We ran HSE06 defect energies with mass action on WS2, doped with 10^20.4 cm⁻³ Nb, grown at 1000 °C with anion share 0.85 (remark: an upper limit) and found that its log10 of the compensating charge per cm³ is 12.